Calculated properties

Crystal; Case; Theory; Remark; ΔE_seg for the most stable segregation site, bulk Cu substitutional reference (negative = attractive) [eV]
Ru impurity at the Σ5 (310)[001] symmetric tilt grain boundary in face-centered cubic Cu; one solute atom per 0.81 nm²; r2SCAN; this method missed its lab check; -0.28